Computed values

At the HSE06 ΔSCF on r2SCAN+rVV10 geometries level, an N atom (in C4H12N2Zr; bonded to 2 C and Zr, and to Hf of the surface) of the adsorbed product of the step O-H* + O-Zr(NMe2)3* → (O)2Zr(NMe2)2* + HNMe2 (earlier: Zr(NMe2)4 binds at O-H and loses NMe2 as HNMe2) on hydroxylated monoclinic HfO2(-111), with 2.3 terminal OH and 2.3 bridging OH per nm² (coverage 0.76 per nm²) (remark: its lab check passed, but had no case like this; the product may have lower forms) shows a N 1s binding energy (referenced to the vacuum level of the adsorbate-free surface, calibrated to one measured line) of 403.08 eV.
According to LAK on r2SCAN geometries, an In atom (bonded to 5 O and 1 H; to 6 O without the defect; 2.01 Å from the defect) at interstitial H (charge -1; as H on metal; nearest metals Ga at 1.7 Å, In at 2.0 Å, Ga at 2.6 Å, In at 3.6 Å and Ga at 3.7 Å) in amorphous In-Ga oxide (In:Ga = 3:1) (remark: such values missed their lab check, which had only other elements; a learned potential made the glass; usually not the lowest form at this charge) has a quadrupole coupling constant C_Q of ¹¹⁵In of -231 MHz.
According to rev-vdW-DF2, the band of the symmetric B-H stretch of BH2 bonded to B (one mode per cell) at the reacting site after the step Si-H* + B2H6 → Si-B2H5* + H2 on Si(100)-(2×1):H with one H bonded to each Si of every dimer (simulation cell of 1.2 nm²) (remark: the product may have lower forms) has an average interatomic distance in the bonds that stretch of 1.198 Å.
According to LAK on r2SCAN geometries, a Ga atom (bonded to 4 O; 3.87 Å from the defect) at an O vacancy (charge 0; the missing O was bonded to 1 Ga and 2 Zn; nearest metals Zn at 1.3 Å, Ga at 1.6 Å, Ga at 2.8 Å, Zn at 2.9 Å and Zn at 3.4 Å) in In-Ga-Zn oxide (amorphous, 1:3:6 metal atomic ratio) (remark: such values missed their lab check; a learned potential made the glass; the sign means little, as η is near 1) has a ⁷¹Ga quadrupole coupling constant (C_Q) of 17.3 MHz.
According to optB86b-vdW on r2SCAN geometries, Ti on Al's site in NbAl3 in I4/mmm (the lowest of the inequivalent sites, rich limits set by the pure elements or spontaneous vacancies, ignoring other compounds) (remark: not checked against measurements) has a solution energy of Ti under Nb-rich conditions, relative to bulk Ti of -0.06 eV and a solution energy of Ti under Al-rich conditions, relative to bulk Ti of 0.50 eV.
At the transition-state theory on PBEsol with r2SCAN+rVV10's prefactor level, a single Al adatom at a B step (with a triangular microfacet), with Ta in every second site of its edge, of Al(111) (remark: the same calculation in r2SCAN+rVV10 missed its lab check on barriers; the added element's arrangement is assumed; the prefactor is assumed, and may be tenfold off) shows a step-edge exchange rate per path for adatom descent at 25 °C of 3.5e+10 s⁻¹ and a step-edge exchange rate per path for adatom descent at 100 °C of 8.4e+10 s⁻¹.
At the HISS + one-dimensional multiphonon theory with HSE06 coupling level, the Sc_Al-V_Al complex in w-aluminium nitride (N↑ − N↓ equivalent to 2 μB at q = -1 and 1 μB at q = -2) (remark: from an extrapolated curve; other routes probably dominate; such values missed their lab check badly, and real capture can be far faster) shows a σp(T = 300 K) for direct multiphonon capture of a hole at a defect of charge -2 of 2e-22 cm².
At the ωB97M-V/C-PCM//B3LYP-D4 level, OH⁻ attack on a Zn(OH)(H₂O)₂-TeH cluster representing ZnTe with Zn–Te bond rupture in aqueous medium (3 extra explicit H2O, [etchant] = 1 M, hydrolysis pathway) (remark: this method missed its lab check; includes the metal's uptake of water; the metal may hold too few waters) shows a free energy of the pre-reaction complex with respect to the isolated reactants at 25 °C of -48.9 kJ mol⁻¹, a transition-state free energy relative to infinitely separated reactants at 25 °C (Zn–O bond forms as Zn–Te bond breaks) of -3.9 kJ mol⁻¹ and a relative Gibbs energy of the post-reaction complex (25 °C, separated reactants as zero) of -12.0 kJ mol⁻¹.
According to LAK on r2SCAN geometries, a Ga atom (bonded to 4 O; 3.06 Å from the defect) at an O vacancy (charge 0; the missing O was bonded to 3 Ga; nearest metals Ga at 2.2 Å, Ga at 2.3 Å, Ga at 2.3 Å, Zn at 2.8 Å and Ga at 3.1 Å) in amorphous In-Ga-Zn oxide (In:Ga:Zn = 1:4:1) (remark: such values missed their lab check; a learned potential made the glass; includes a lasting rearrangement of the glass) has a ⁷¹Ga quadrupole coupling constant (C_Q) of -15.4 MHz.
According to rev-vdW-DF2 on r2SCAN+rVV10 geometries, one H2O molecule in non-crystalline Hf₂Si₂O₅N₂ (most stable site in a single supercell, center 2.21 Å from the nearest unperturbed host atom, shortest guest–host distance d(H–O) = 1.48 Å) (remark: not checked against measurements; a learned potential made the glass; for the intact gas, which may also react with the glass) has an insertion energy (from the gas phase, negative when bound) of -1.09 eV.
At the LAK on r2SCAN geometries level, an O atom (bonded to 3 Ga; 3.50 Å from the defect) at an O vacancy (charge +2; the missing O was bonded to 3 Ga; nearest metals Ga at 1.8 Å, Ga at 2.1 Å, Ga at 2.4 Å, Ga at 2.8 Å and Ga at 3.3 Å) in amorphous Ga₂O₃ (a-Ga₂O₃) (remark: such values missed their lab check; a learned potential made the glass; the structure isn't a minimum in HSE06; includes a lasting rearrangement of the glass) shows a C_Q(¹⁷O) of 5.55 MHz.
At the HSE06 level, the point defect Ptᵢ in ordered Mg₀.₇₅Cd₀.₂₅Te in P4̄3m (atomically ordered alloy) (remark: a lower state may be missing; a charge may not be stable; this method missed its lab check) shows a highest stable charge q of 2 e.
At the r2SCAN ΔSCF on HSE06 geometries level, a Si atom (bonded to 4 C at 1.74 to 1.90 Å; 2.8 Å from the defect's centre; 3.7 Å into the 4H-SiC from the interface at the Si face (0001) of 4H-SiC) at a Si vacancy (charge +1; spin moment 1 μB; 5.8 Å into the 4H-SiC from the interface at the Si face (0001) of 4H-SiC) in a stack of SiO2 on the polar faces of 4H-SiC (remark: atoms' shifts narrowly missed their lab check; one small model of the interface; the mean of any spin-split line; atoms move off their sites; the frozen core made Si's shifts 12% too large in test molecules) shows a Si 2p CLS vs. the mean BE inside defect-free 4H-SiC of -0.29 eV.
According to RPBE, ruthenium monosilicide in Pm3̄m (sheared along [001] on (110), cell otherwise free to relax) (remark: past the first instability in r2SCAN) has a Cauchy shear stress at 35% shear strain of 14.4 GPa, a Cauchy shear stress at 38.5% shear strain of 14.3 GPa and a Cauchy shear stress at 42% shear strain of 14.0 GPa.
At the PBEsol on HSE06 geometries level, Ca on Al's site next to Y on Al's site in α-Al2O3 in R-3c (charge 0, spin 1/2, about C1 symmetry, nucleus: Y with 8 O at 2.07 to 3.00 Å, part of the defect, 4.13 Å from the atom with the most spin) (remark: the isotropic part lacks core polarization) shows an A_iso(⁸⁹Y) of -6.33 MHz and a ⁸⁹Y dipolar hyperfine coupling constant T (A∥ = A_iso + 2T) of -5.60 MHz.
At the PBEsol level, P/Rh(100) (single adatom) (remark: not checked against measurements) shows an atomic adsorption energy with respect to the isolated atom (negative means binding) of -6.913 eV.
At the LDA on r2SCAN+rVV10 geometries level, the Ru(0001)/ZrO₂(100)/Ru(0001) heterostructure in short circuit with ZrO₂ in the P42/nmc phase (8 cation planes thick, clamped to the polar phase's lattice, pseudocubic indices, fourfold axis in the plane along the polar phase's long axis, hcp Ru strained to fit the film, abrupt single-domain model) (remark: not checked against measurements; the electrode is strained by up to 5.5%; the film's middle turned polar) shows a magnitude of the out-of-plane electric field in the film of 1.2 MV/cm.
At the RPBE//rev-vdW-DF2 level, AlF₂I on Al-terminated NiAl(100) (remark: the same calculation in rev-vdW-DF2 missed its lab check on binding energies) shows a harmonic Gibbs free energy of adsorption at 10 Pa and 200 °C of -0.79 eV, a harmonic Gibbs free energy of adsorption at 10 Pa and 300 °C of -0.53 eV and a harmonic Gibbs free energy of adsorption at 10 Pa and 400 °C of -0.27 eV.
According to RPBE//rev-vdW-DF2, the reaction MoH2Cp2* → MoHCp2* + H* on Si-terminated tetragonal MoSi2(112) precovered with 7.3 H per nm² (1.65 nm² cell) (remark: the surface itself rearranges; any barrier to entering the layer is left out) has a transition-state energy relative to the gas-phase reactant of 0.75 eV.
At the harmonic transition-state theory on r2SCAN+rVV10//rev-vdW-DF2 level, SiH₃N(CH₃)₂(ads) → N(CH₃)₂(ads) + SiH₃(ads) on the Si-terminated (101̄2) surface of NbSi₂ at a CH₃O precoverage of 3.9 nm⁻² (A = 1.53 nm²) (remark: the same calculation in rev-vdW-DF2 missed its lab check on clean surfaces' barriers; an adsorbed state may be short-lived; only an estimate, as no saddle converged; may be too fast, as any rise to the separated fragments isn't counted; further bonds break past the saddle) shows a log10 of the forward rate coefficient in s⁻¹ at 200 °C of 12.9, a log10 of the forward rate coefficient in s⁻¹ at 300 °C of 12.9 and a log10 of the forward rate coefficient in s⁻¹ at 400 °C of 12.9.
At the PBEsol level, the band of the C-C stretch of CH bonded to two C and Mo (mixed with the bend of CH bonded to two C and two Mo; C-C stretch of CH bonded to two C and two Mo; the 2nd highest in wavenumber of 3 such; one mode per cell) at the reacting site after the step C5H5* → C5H4* + H* (earlier: Cp is adsorbed alone) on uncovered (110) face of molybdenum (simulation cell of 1.1 nm²) (remark: not checked against measurements; the product may have lower forms) shows an infrared intensity per cell for polarization perpendicular to the surface of 0.0 km/mol.
According to PBEsol on HSE06 geometries, the F_O-Ti_Zr complex in m-zirconium oxide (charge 0, spin 1/2, on the O site with 3 Zr at a mean 2.09 Å, about C1 symmetry, nucleus: Zr with 7 O at 2.07 to 2.26 Å, 3.41 Å from the atom with the most spin) has a ∫(ρ↑ − ρ↓) dV over the atom's Voronoi cell of 0.015 electrons.
According to harmonic transition-state theory on rev-vdW-DF2, AlCl₂I* → AlCl₂* + I*, Al/Cu-terminated η2-CuAl(001), axes b < c < a (remark: this method missed its lab check on barriers) has a log10 of the forward rate coefficient in s⁻¹ at 200 °C of 9.4, a log10 of the forward rate coefficient in s⁻¹ at 300 °C of 10.1, a log10 of the forward rate coefficient in s⁻¹ at 400 °C of 10.5, a log10 of the backward rate constant in site⁻¹ s⁻¹ at 300 °C and unit coverages of 9.7 and a reactive sticking coefficient at 300 °C (log10) of 0.0.
According to r2SCAN, Ti in place of Al at the Al₃Sc(111) / TaN(0001) (WC-type, Ta-terminated) coincidence interface (solute on an Al site, 3.6 Å from the interface, 0.87 nm²/solute, 1:4 matched surface cells, rotated 0°, TaN strained by -1.6%/-1.6%) (remark: not checked against measurements; an idealized interface, with no sites tried inside the TaN) has a bulk-to-segregation-site energy difference for the solute, substitutional in bulk Al₃Sc as reference (negative = exothermic segregation) of 0.34 eV.
At the rev-vdW-DF2 level, Si₂Cl₆ adsorbed on Co/Si-terminated CoSi(100) precovered with 1.9 (EtCp) per nm² (A = 1.56 nm²) shows a net atoms-in-molecules (AIM) charge of the adsorbate of -0.76 e, a change in work function due to adsorption of 0.65 eV and a maximum harmonic vibrational wavenumber of the adsorbate of 552 cm⁻¹.
At the HSE06 level, the C_O-Ti_Hf complex in ordered Hf₀.₅Zr₀.₅O₂ in Pc (polar orthorhombic phase, Hf and Zr in alternate (001) planes, charge +1, spin 1/2, on the O site with 2 Hf and 1 Zr at a mean 2.11 Å, about C1 symmetry, nucleus: O with 1 Ti at 1.96 Å, 2 Zr at 2.14 to 2.28 Å and 1 Hf at 2.26 Å, 2.65 Å from the atom with the most spin) (remark: this charge is never the stable one) shows a smallest-magnitude principal value of the ¹⁷O hyperfine tensor of -7.21 MHz, a ¹⁷O A-tensor eigenvalue of intermediate magnitude of -7.35 MHz, a principal component of A(¹⁷O) with the largest absolute value of -19.4 MHz and a core-polarisation term of the isotropic ¹⁷O HFCC of 2.94 MHz.
At the transition-state theory on r2SCAN+rVV10 level, the reaction GeCl3* + H* → GeCl2* + HCl(g) (elimination from an adsorbed fragment; the group's Cl leaves with the other site's H) at neighbouring atoms of two dimers in one row (Ge-GeCl3 and Ge-H) on otherwise H-covered Si(001)-2×1 (2.36 nm² cell) (remark: not checked against measurements; the products lie above the transition state) shows a common logarithm of the barrier-crossing rate coefficient in s⁻¹ at 400 °C of -1.6, a common logarithm of the barrier-crossing rate coefficient in s⁻¹ at 600 °C of 2.0, a common logarithm of the barrier-crossing rate coefficient in s⁻¹ at 800 °C of 4.3 and a common logarithm of the barrier-crossing rate coefficient in s⁻¹ at 1000 °C of 5.9.
According to HSE06 on r2SCAN geometries, an O atom (bonded to 3 In at 2.00 to 2.19 Å) in amorphous indium-gallium oxide (2:1 In:Ga) (quenched structure 8, no defects) (remark: such values missed their lab check; a learned potential made the glass) has a C_Q(¹⁷O) of 4.96 MHz.
At the r2SCAN level, B on the Si site near the interface of Si₄O₅N₂ on Si(001) (interface 2, depth 1.5 Å into a-Si₄O₅N₂, CN(N) = 1, CN(O) = 3) (remark: one site in one model; shallow levels aren't counted) shows a thermodynamically stable charge state across the entire band gap of Si of -1 e.
At the r2SCAN level, AlSb in F-43m (in tension along [110], other stresses relaxed) shows a lateral strain normal to both the tensile axis and [001] at 1% elongation of 0.0 %, a lateral strain normal to both the tensile axis and [001] at 2.5% elongation of -0.1 %, a lateral strain normal to both the tensile axis and [001] at 5% elongation of -0.1 %, a lateral strain normal to both the tensile axis and [001] at 7.5% elongation of -0.1 %, a lateral strain normal to both the tensile axis and [001] at 10% elongation of -0.1 % and a lateral strain normal to both the tensile axis and [001] at 12.5% elongation of -0.1 %.
At the HSE06 (partly with r2SCAN force constants) + T-matrix and Boltzmann transport level, the point defect Al_Zn in sphalerite zinc telluride (q = +1, defect density 1×10²⁰ cm⁻³, without phonon-carrier scattering) (remark: the same calculation in r2SCAN missed its lab check on dopants that give free carriers; the defect's scattering is probably a little low) shows a relative lowering of the 300 K lattice thermal conductivity of 10 % and an increase in inverse thermal conductivity at room temperature of 6.4 m K/kW.
According to PBEsol, Ta/Zr(0001) (single adatom) (remark: the same calculation in r2SCAN+rVV10 missed its lab check on metal adatoms) has an atomic adsorption energy with respect to the isolated atom (negative means binding) of -6.436 eV.